First-principles data

[RPBE//r²SCAN+rVV10] O-covered Ge(100) at 18.8 O atoms/nm², starting from the clean p(2×2) buckled-dimer surface, removal of one surface atom as Ge(g), 1.28 nm² supercell (remark: not checked against measurements; a rebuilt layer, which a real surface needn't reach; an upper bound): removal energy (at the easiest site found, with any ligands taken from the surface) = 3.92 eV
[HSE06//r²SCAN+rVV10] 4H-SiC(0001), with one H on each top Si atom, after adsorbing 1.0 O per nm², removal of one surface atom as Si(g), 0.98 nm² supercell (remark: not checked against measurements; an upper bound; on the hexagonally stacked one of this polytype's two terraces): removal energy (at the easiest site found, with any ligands taken from the surface) = 11.58 eV
[RPBE//r²SCAN+rVV10] Si(100)-(2×1), with one Cl on each dimer atom, after replacing 3.4 Cl per nm² by F, removal of one surface atom as SiF2(g), 1.18 nm² cell (remark: not checked against measurements; an upper bound): removal energy (at the easiest site found, with any ligands taken from the surface) = 4.24 eV
[r²SCAN+rVV10] initially bare amorphous HfO2, after adsorbing 7.5 HCl per nm², removal of one surface atom as HfCl4(g), 1.20 nm² cell (remark: not checked against measurements; a rebuilt layer, which a real surface needn't reach; an upper bound; one patch of a glass that a learned potential made): removal energy (at the easiest site found, with any ligands taken from the surface) = 1.28 eV
[RPBE//r²SCAN+rVV10] rearranged configuration of the OH-covered amorphous InGaZnO₄ surface after exchange of 5.2 OH groups per nm² for F, removal of one surface atom as GaF3(g), 1.16 nm² supercell (remark: not checked against measurements; an upper bound; one patch of a glass that a learned potential made): removal energy (at the easiest site found, with any ligands taken from the surface) = 3.64 eV
[rev-vdW-DF2//r²SCAN+rVV10] O-covered Ru(0001) at a coverage of 1.3 O atoms/nm², starting from the clean surface, removal of one surface atom as Ru(g), 0.76 nm² supercell (remark: not checked against measurements; an upper bound): removal energy (at the easiest site found, with any ligands taken from the surface) = 8.81 eV
[rev-vdW-DF2//r²SCAN+rVV10] initially clean RuAl(110) after adsorption of 16.0 O atoms per nm², removal of one surface atom as Ru(g), 1.00 nm² supercell (remark: not checked against measurements; a rebuilt layer, which a real surface needn't reach; an upper bound; r2SCAN+rVV10's magnetism here may be an artefact): removal energy (at the easiest site found, with any ligands taken from the surface) = 6.48 eV
[r²SCAN+rVV10] Br-covered Cu(111) at a coverage of 1.5 Br atoms/nm², starting from the clean surface, removal of one surface atom as Cu(g), 0.66 nm² supercell (remark: not checked against measurements; an upper bound): removal energy (at the easiest site found, with any ligands taken from the surface) = 4.84 eV
[rev-vdW-DF2//r²SCAN+rVV10] initially bare Si0.5Ge0.5(100), with buckled dimers (p(2×2)), after adsorbing 3.3 HCl per nm², removal of one surface atom as GeCl4(g), 1.23 nm² supercell (remark: not checked against measurements; an upper bound; one random arrangement of the alloy): removal energy (at the easiest site found, with any ligands taken from the surface) = 7.50 eV
[rev-vdW-DF2//r²SCAN+rVV10] initially bare NiSi(010) surface (Pnma, shortest axis b) at an adsorbed H coverage of 10.6 nm⁻², removal of one surface atom as SiH4(g), 1.13 nm² supercell (remark: not checked against measurements; a rebuilt layer, which a real surface needn't reach; an upper bound; the starting surface has a lower form): removal energy (at the easiest site found, with any ligands taken from the surface) = 3.02 eV
[rev-vdW-DF2//r²SCAN+rVV10] F-covered Al(100) at a coverage of 12.6 F atoms/nm², starting from the clean surface, removal of one surface atom as AlF(g), 1.27 nm² supercell (remark: not checked against measurements; a rebuilt layer, which a real surface needn't reach; an upper bound): removal energy (at the easiest site found, with any ligands taken from the surface) = 2.66 eV
[r²SCAN+rVV10] rearranged form of bare β-Ga2O3(010), after replacing 2.9 O per nm² by 2 F each, removal of one surface atom as GaF3(g), 1.37 nm² cell (remark: not checked against measurements; a rebuilt layer, which a real surface needn't reach; an upper bound): removal energy (at the easiest site found, with any ligands taken from the surface) = 6.82 eV
[RPBE//r²SCAN+rVV10] initially bare InP(110), after adsorbing 6.1 HCl per nm², removal of one surface atom as PCl3(g), 1.47 nm² cell (remark: not checked against measurements; a rebuilt layer, which a real surface needn't reach; an upper bound): removal energy (at the easiest site found, with any ligands taken from the surface) = 2.38 eV
[RPBE//r²SCAN+rVV10] initially bare bixbyite In2O3(111), after adsorbing 5.1 HBr per nm², removal of one surface atom as H2O(g), 1.78 nm² cell (remark: not checked against measurements; a rebuilt layer, which a real surface needn't reach; an upper bound): removal energy (at the easiest site found, with any ligands taken from the surface) = 0.48 eV
[rev-vdW-DF2//r²SCAN+rVV10] O-covered Pt(111) at a coverage of 15.0 O atoms/nm², starting from the clean surface, removal of one surface atom as Pt(g), 0.80 nm² supercell (remark: not checked against measurements; a rebuilt layer, which a real surface needn't reach; an upper bound; r2SCAN+rVV10's magnetism here may be an artefact): removal energy (at the easiest site found, with any ligands taken from the surface) = 6.60 eV
[HSE06//r²SCAN+rVV10] initially clean GaAs(110) after adsorption of 5.9 Cl atoms per nm², removal of one surface atom as GaCl(g), 1.35 nm² supercell (remark: not checked against measurements; a rebuilt layer, which a real surface needn't reach; an upper bound): removal energy (at the easiest site found, with any ligands taken from the surface) = 2.10 eV
[RPBE//r²SCAN+rVV10] rearranged bare (0001) surface of β-Si₃N₄ after fluorine replaces 5.3 nitrogen atoms per square nanometer in a ratio of 3 F to one N, removal of one surface atom as SiF4(g), 1.50 nm² supercell (remark: not checked against measurements; a rebuilt layer, which a real surface needn't reach; an upper bound): removal energy (at the easiest site found, with any ligands taken from the surface) = 0.58 eV
[r²SCAN+rVV10] chlorine-modified amorphous Al₂O₃ (bare starting surface, 5.4 substitutions/nm², each replacing one O with 2 Cl), removal of one surface atom as AlCl3(g), 1.11 nm² supercell (remark: not checked against measurements; a rebuilt layer, which a real surface needn't reach; an upper bound; one patch of a glass that a learned potential made): removal energy (at the easiest site found, with any ligands taken from the surface) = 1.48 eV
[r²SCAN+rVV10] initially clean, siloxane-terminated α-quartz SiO₂(0001) surface after adsorption of 7.0 HBr molecules per nm², removal of one surface atom as SiBr4(g), 1.44 nm² supercell (remark: not checked against measurements; a rebuilt layer, which a real surface needn't reach; an upper bound): removal energy (at the easiest site found, with any ligands taken from the surface) = 1.63 eV
[RPBE//r²SCAN+rVV10] AlN(0001), with NH2 on three in four of the top Al atoms and NH3 on the rest, after adsorbing 4.0 HF per nm², removal of one surface atom as NH3(g), 1.00 nm² cell (remark: not checked against measurements; an upper bound; the polar slab has an unscreened field): removal energy (at the easiest site found, with any ligands taken from the surface) = 0.10 eV
[r²SCAN+rVV10] initially clean TiN(100) after adsorption of 1.4 O atoms per nm², removal of one surface atom as NO(g), 0.71 nm² supercell (remark: not checked against measurements; a rebuilt layer, which a real surface needn't reach; an upper bound): removal energy (at the easiest site found, with any ligands taken from the surface) = 7.50 eV